DFT results

compound	functional	theoretical band-gap energy [eV]
ThCr2Si2-type SrRh₂As₂	PBE	0.00
fergusonite lutetium niobate	HSE06	5.22